With r²SCAN, we obtain for NbZn2Ga (space group P4/mmm) (-2.25% [100] uniaxial strain) (remark: without LO-TO splitting) a top zone-centre optical mode of 261 1/cm.